Simulation summary

crystal & symmetry & system & theory & work function [eV] \\
\hline
Sr2IrAuIn4(010) surface & Amm2, no. 38 & 11.2 Å thin film & GGA-PBEsol & 3.58 \\